DFT results

## Sc2Ru3Ni3C2 in P-4m2
revPBE results
density of states within about 0.2 eV of the Fermi energy: 0.656 states/eV per atom